- 4H-SiC, H interstitial defect complexed with a Si monovacancy, 4H polytype, charge -2, spin 1/2, on the quasi-cubic site of Si, about C1 symmetry, nucleus: H with 1 C at 1.10 Å, part of the defect, 2.56 Å from the atom with the most spin: HSE06 hybrid DFT weakest principal component of the ¹H hyperfine interaction -1.57 MHz, ¹H A-tensor principal component of second-largest magnitude -2.82 MHz, largest-magnitude eigenvalue of A(¹H) 10.7 MHz